Simulation summary

layer of adsorbed COD on the Ir(100) slab, 1.86 nm² cell, cod: 1,5-cyclooctadiene by rev-vdW-DF2 (remark: not checked against measurements; a forced packing, past saturation) => average E$_{ads}$ at 3.8 adsorbates/nm², negative for exothermic adsorption -1.47 eV, average E$_{ads}$ at 4.3 adsorbates/nm², negative for exothermic adsorption -0.75 eV
bare RuO$_2$(110) surface, ordered monolayer of the sulfonic acid C4H10O3S (R-SO3H → RSO3* + H*, R = butyl, H* on a surface anion), surface density 5.1 molecules per nm², 2 in each cell by BEEF-vdW on rev-vdW-DF2 geometries (remark: not checked against measurements; r2SCAN+rVV10's magnetism here may be an artefact; not every molecule is bonded to the surface; without spin, though the layer may be magnetic) => reaction energy per molecule relative to the uncoated surface and gas-phase molecules (negative = favorable) -1.60 eV
isolated gold adatom on the (0001) surface of cobalt subjected to 3% tensile biaxial strain by transition-state theory on r2SCAN+rVV10 with RPBE's prefactor (remark: not checked against measurements; only a scale, as the barrier is under 3 kT) => surface-diffusion hop rate per path, lowest-barrier direction, 250 °C 8e+10 s⁻¹, surface-diffusion hop rate per path, lowest-barrier direction, 400 °C 1.4e+11 s⁻¹
disilicon dinitride oxide (Si$_2$N$_2$O) [Cmc2$_1$, orthorhombic], aluminum-on-silicon substitution complexed with a boron-on-silicon substitution, charge -1, spin 1/2, about C1 symmetry, nucleus: Al with 1 O at 1.71 Å and 3 N at 1.80 to 1.90 Å, part of the defect, 1.9 Å from the atom with the most spin by DD-PBE0 on HSE06 geometries => atomic spin population (Voronoi partitioning) 0.001 electrons
cubic yttrium oxide [Ia$\bar{3}$, cubic], germanium-on-yttrium substitution complexed with a germanium-on-yttrium substitution, charge +1, spin 1/2, on the Y site with 6 O at a mean 2.28 Å and the Y site with 6 O at a mean 2.28 Å, about C1 symmetry, nucleus: O with 1 Ge at 1.85 Å and 3 Y at 2.36 to 2.47 Å, 1.85 Å from the atom with the most spin by DFT-HSE06 (remark: this charge is never the stable one) => N$_p$↑ − N$_p$↓ in the atom's PAW sphere 0.046 electrons
tetragonal germanium dioxide, palladium-on-germanium substitution by DD-RSH-CAM => nearest-neighbor Pd-O distance (charge state 0) 1.94 Å, off-center displacement of Pd (charge state 0) 0.00 Å, nearest-neighbor Pd-O distance (charge state -1) 1.97 Å, off-center displacement of Pd (charge state -1) 0.00 Å, nearest-neighbor Pd-O distance (charge state -2) 2.09 Å, off-center displacement of Pd (charge state -2) 0.00 Å
a Si dangling bond (backed by three Si) near the interface of HfO2 on Si(001), 0.6 Å into the Si from interface 1, the upper (001) face of Si against HfO2, total charge 0, reaction: Si-H → bare Si + H on a nearby anion by RPBE (remark: one path at one site in one model; the end is hardly a minimum; the same calculation in HSE06 missed its lab check) => E$_{TS}$ − E$_{FS}$ 0.02 eV, energy of reaction (final minus initial state) 0.79 eV
reactant-complex minimum on the gas-phase potential energy surface for the protolysis IrCl3 + HN(CH3)2 → Ir(N(CH3)2)Cl2 + HCl, on the triplet surface by ωB97M-V//ωB97X-D3(BJ) (remark: not checked against measurements; strong spin-orbit coupling is left out) => enthalpy at 298 K with respect to the infinitely separated reactants -201.5 kJ mol⁻¹
vacuum-separated Hf$_{0.5}$Zr$_{0.5}$O$_2$ (001) slab containing 6 cation planes and constructed from the antipolar orthorhombic structure (space group Pbca), indexed on a 10.0 × 5.2 × 5.1 Å cell, Hf and Zr in alternate planes, bare, 2 La for Hf and 1 O vacancy per 53 Å² cell, dopants in the second cation layer by r2SCAN+rVV10 (remark: not checked against measurements) => average effective coordination number of La 8.0, mean La–ligand bond length 2.482 Å, average Bader charge of La 2.16 e, d$_{min}$(La–La) 4.57 Å, shortest La–V_O distance 1.37 Å, mean change in the vectors of bonds distant from the dopant sites 0.03 Å
low-cristobalite SiO$_2$ (101) facet terminated by single silanols at 4.9/nm², C atom (in C4H11O2Si; bonded to 3 H and O) of the adsorbed product of the step O-Si(nPr)(OMe)2* + H2O → O-Si(nPr)(OH)(OMe)* + MeOH (earlier: Si(nPr)(OMe)3 binds at O-H and loses OMe as MeOH), adsorbate coverage of 0.61 per nm² by HSE06 ΔSCF on r2SCAN+rVV10 geometries (remark: not checked against measurements; the product may have lower forms) => core-level C 1s binding-energy shift (relative to C bonded to 3 H and O in gaseous Si(nPr)(OMe)3, a mean over 3 such atoms) -0.08 eV
β-Si$_3$N$_4$(0001) with 6.0 NH$_2$/nm² and 6.0 NH/nm², band of the rock of NH2 bonded to Si (the higher in wavenumber of 2 such; one mode per cell) at the reacting site after the step Ru(dmbd)(CO)3 → Ru(dmbd)(CO)2* + CO (dmbd = 2,3-dimethylbutadiene), lateral cell size 1.5 nm² by DFT-PBEsol (remark: not checked against measurements; the product may have lower forms; less sure, as it couples to atoms that were held) => IR intensity per cell with the field normal to the surface 2.1 km/mol
the aqueous cleavage of the Ge-Ge bond of GeH2(GeH3)-GeH3 (a cluster model of germanium) by HF, no further explicit waters, etchant at 1 mol/L, direct path with no adduct by DLPNO-CCSD(T)/CBS//B3LYP-D4 plus ωB97M-V/SMD solvation (remark: this method missed its lab check; the change with temperature is unreliable; ωB97M-V's barriers for Ge and SiGe are far above those from measured etch rates) => base-10 logarithm of the per-bond Eyring rate in s⁻¹ at 80 °C and an etchant concentration of 1 mol L⁻¹ -18.8
monoclinic (P21/c) Hf$_{0.5}$Zr$_{0.5}$O$_2$ where La and Gd occupy 6.25% and 6.25% of the cation sites and compensating vacancies occupy 3.12% of the O sites, zero pressure, one Hf$_{14}$Zr$_{14}$La$_2$Gd$_2$O$_{62}$ SQS by DFT-r2SCAN (remark: not checked against measurements) => energy relative to the polar orthorhombic Pca2_1 phase -17.5 meV per formula unit
gas-phase dissociation InMe2(iPr-amd) → InMe(iPr-amd) + CH3, iPr-amd: N,N'-diisopropylacetamidinato by B2GP-PLYP-D3(BJ)//ωB97X-D3(BJ) (remark: not checked against measurements) => bond dissociation energy at 0 K 2.75 eV
ruthenium (Ru) [P6$_3$/mmc, hexagonal], substitutional-interstitial Mo-H pair (Mo on the Ru site), 4.51 Å pair in a 96-site cell, 1 host atom common to both first shells, H–Ru coordination number 6 by DFT-r2SCAN (remark: not checked against measurements) => binding energy E$_b$ (positive values indicate an attractive interaction) 0.009 eV
non-crystalline Ga-Zn oxide of metal composition Ga:Zn = 1:5, O atom (bonded to 3 Ga; 2.76 Å from the defect) at interstitial H (charge -1; as H on metal; nearest metals Zn at 1.6 Å, Zn at 1.7 Å, Ga at 3.3 Å, Zn at 3.4 Å and Zn at 3.5 Å) by DFT-r2SCAN (remark: such values missed their lab check; a learned potential made the glass; usually not the lowest form at this charge; includes a lasting rearrangement of the glass) => ¹⁷O NMR quadrupolar coupling parameter C_Q 4.97 MHz, asymmetry parameter of the nuclear quadrupole interaction 0.33
(NH$_2$ + H)/GaN(10$\bar{1}$0) at a coverage of one NH$_2$ on each surface Ga and one H on each surface N, reaction N-H* + GaCl3 → N-GaCl2* + HCl (first ligand exchange), periodic cell with a 0.99 nm² cross section by r2SCAN+rVV10 (remark: not checked against measurements) => energy of adsorption of the unreacted species (exothermic taken as negative) -2.44 eV, E(separated products) − E(separated reactants) -1.02 eV, E$_{rxn}$ at the preferred site among those considered (non-interacting reactants to non-interacting products) -1.37 eV, ΔE$_{rxn}$ from separated reactants to products still adsorbed on the surface -2.66 eV, desorption energy of the gas-phase product 1.64 eV
wurtzite beryllium oxide [P6$_3$mc, hexagonal], boron-on-beryllium substitution complexed with an interstitial hydrogen atom, charge 0, atom: O with 3 Be at 1.57 Å, 2.4 Å from the defect by PBEsol ΔSCF on r2SCAN geometries (remark: such values missed their lab check) => change in oxygen 1s binding energy from its perfect-crystal value -1.37 eV
oxygen vacancy (V_O) in the vicinity of the Al$_2$SiO$_5$/GaN(0001) interface, 0.8 Å into the amorphous Al2SiO5 from interface 1, the Ga face, (0001), of GaN against Al2SiO5, at a site bonded to 2 Al + 1 Ga, Fermi level at the VBM of GaN, against O2 molecules by HISS (remark: one site in one model; a lower structure may be missing; not checked against measurements) => E$_f$ (q = +2) -0.58 eV
non-crystalline Ga-Zn oxide of metal composition Ga:Zn = 2:1, Ga atom (bonded to 4 O; 3.87 Å from the defect) at an O vacancy (charge 0; the missing O was bonded to 3 Ga; nearest metals Ga at 1.4 Å, Ga at 1.6 Å, Ga at 2.0 Å, Zn at 3.4 Å and Ga at 3.5 Å) by HSE06 on r2SCAN geometries (remark: such values missed their lab check; a learned potential made the glass) => C_Q(⁷¹Ga) 20.4 MHz
unsupported (01$\bar{1}$1) film of hexagonal (P-3m1) La$_2$O$_3$, 6 cation layers thick, per face, 3 O removed and 2 N added, repeated 1 times, per 55 Å² cell, 2×1 periodicity, orientation indexed to a = 3.9 Å, b = 3.9 Å, c = 6.1 Å by r2SCAN on r2SCAN+rVV10 geometries (remark: not checked against measurements) => γ$_{surf}$ (mean of both faces, relative to the crystal and free NH3 and H2O at 0 K) 2.86 J/m², energy relative to the bulk hexagonal (P-3m1) phase and free NH3 and H2O at 0 K 814.3 meV per cation, energy of the substituted film plus released H$_2$O minus that of the bare film plus consumed NH$_3$, per 3 O replaced by 2 N 7.205 eV, size of the vacuum-level shift from one face to the other 0.00 eV
monoclinic zirconia [P2$_1$/c, monoclinic], chlorine-on-oxygen substitution complexed with a niobium-on-zirconium substitution, charge +1, spin 1/2, on the O site with 3 Zr at a mean 2.09 Å, about C1 symmetry, nucleus: O with 1 Nb at 2.12 Å and 3 Zr at 2.18 to 2.43 Å, 2.12 Å from the atom with the most spin by DFT-HSE06 => ¹⁷O A-tensor eigenvalue of smallest magnitude 3.30 MHz, ¹⁷O principal hyperfine coupling constant (middle by magnitude) 3.93 MHz, ¹⁷O A-tensor eigenvalue of largest magnitude -4.92 MHz, core-polarization contribution to the ¹⁷O isotropic hyperfine coupling constant 0.46 MHz
substrate-free 1L-GaSe with one adsorbed K atom by r2SCAN+rVV10+SOC (remark: depends on the cell's size; such values missed their lab check) => charge-state transition level (0/1-) referenced to the VBM 2.25 eV, charge-state transition level (0/1-) under the CBM 0.32 eV, (0/-1) charge transition level relative to the vacuum level -3.81 eV
additional N atom in a-Mo$_2$C, neglecting quantum-mechanical tunneling, mean for the set of cells by RPBE + harmonic transition-state theory on rescaled r2SCAN geometries and vibrations (remark: not checked against measurements; a saddle's energy may be too low, if the glass itself settled; a most stable site has a host atom moved to another place, and a lower one may have been missed; a cell of the glass isn't fully settled; the settled glass's own saddles weren't calculated, which makes the barrier unsure; mostly host atoms move at a saddle, so the prefactor is poor; for H in metallic glasses such barriers are mostly above the measured ones; a learned potential made the glass; may be off by several orders of magnitude) => log10 diff. coeff. (m²/s) at 25 °C -44.8, log10 diff. coeff. (m²/s) at 100 °C -37.1, log10 diff. coeff. (m²/s) at 400 °C -23.5
bulk CuCl2 [C2/m], etch reaction CuCl2(s) + 2 NH3(g) → Cu(NH2)2(g) + 2 HCl(g) by HSE06-D3(BJ)//r2SCAN+rVV10 (remark: only r2SCAN+rVV10 has a lab check's verdict) => ΔE$_{rxn}$ per atom removed (overall reaction) 3.72 eV
rutile-structured SnO$_2$(110) after surface fluorination to 9.3 F/nm², ligand transfer F* + HBr → Br* + HF, which hands Br to a top Sn atom (originally bonded to 5 O and 1 F), lateral cell area of 1.29 nm² by rev-vdW-DF2//r2SCAN+rVV10 (remark: not checked against measurements; sensitive to the slab's thickness) => adsorption energy of the unreacted molecule (negative = exothermic) -0.32 eV, E$_{rxn}$, isolated reactants to isolated products -0.41 eV, reaction energy to the adsorbed products, referenced to the separated reactants, excluding desorption -0.68 eV, product desorption energy 0.27 eV
reaction Co(iPr-amd)2* → Co(CH3CH(CH3)NC(CH2)NCH(CH3)CH3)(iPr-amd)* + H* on Si-terminated CoSi2(111) precovered with 2.0 N(CH3)2 per nm², 1.49 nm² cell, iPr-amd: N,N'-diisopropylacetamidinate by r2SCAN+rVV10//rev-vdW-DF2 (remark: the same calculation in rev-vdW-DF2 missed its lab check on clean surfaces' barriers; the clean surface was searched harder than the layer; may be bound too weakly, as this method favours another spin; it binds differently on the clean surface) => transition-state energy relative to that on the clean surface, both referenced to the gas phase 1.95 eV
wurtzite (B4) ZnO with a bare (10$\bar{1}$0) surface, C atom (in C2H3O2; bonded to 3 H and C) of reacted acetic acid (split into C2H3O2 (on Zn) and H (on O)), adsorbate coverage of 0.75 per nm² by HSE06 ΔSCF on r2SCAN+rVV10 geometries (remark: other products may be lower) => C 1s BE (vs. E$_{vac}$ of the adsorbate-free surface, one-point calibration to experiment) 290.45 eV
vacant O site in amorphous In–Ga oxide (In:Ga = 1:2), model 4 (180 atoms/cell) by HSE06 + transition-state theory with r2SCAN prefactors (remark: a learned potential made the glass; not checked against measurements; corrected for the glass's own relaxation) => log10 of the defect diffusion coefficient in cm²/s for charge state +2 at 100 °C -20.2, log10 of the defect diffusion coefficient in cm²/s for charge state +2 at 200 °C -16.0, log10 of the defect diffusion coefficient in cm²/s for charge state +2 at 300 °C -13.4, log10 of the defect diffusion coefficient in cm²/s for charge state +2 at 400 °C -11.5
ZB indium phosphide, oxygen-on-phosphorus substitution complexed with the indium vacancy, charge -1, spin 1/2, about Cs symmetry, nucleus: P with 4 In at 2.56 to 2.57 Å, 4.05 Å from the atom with the most spin by DD-PBE0 on HSE06 geometries (remark: the isotropic part lacks core polarization) => isotropic ³¹P hyperfine coupling constant 25.4 MHz, axial hyperfine parameter b of phosphorus-31 (with A∥ = a + 2b) 15.5 MHz
O-doped Ag Σ5 (210)[001] symmetric tilt grain boundary (fcc), 1 solute atom per 0.75 nm² by DFT-PBEsol (remark: only its sign in r2SCAN was checked against measurements) => Rice-Wang change in work of separation per solute atom, solute at its most stable site on either fracture surface (negative if embrittling) -0.57 eV
4H-silicon carbide, arsenic-on-silicon substitution complexed with the silicon vacancy, Si h site and Si k site, spin polarization 1 μB at q=-2, 0 μB at q=-3, metastable atomic arrangement at q=-2 by DD-r2SCAN => charge-state transition level (2-/3-) referenced to the VBM 2.90 eV, charge-state transition level (2-/3-) under the CBM 0.60 eV